Simulation summary

monoclinic HfO2 (P21/c), F on O's site next to Zr on Hf's site | HSE06 | binding energy (positive if they attract) (Fermi level at the host's own trapped hole's level): 0.02 eV | binding energy (positive if they attract) (Fermi level at mid-gap): 0.02 eV | binding energy (positive if they attract) (Fermi level at the conduction band's bottom): 0.28 eV | binding energy (positive if they attract) (between neutral defects): 0.35 eV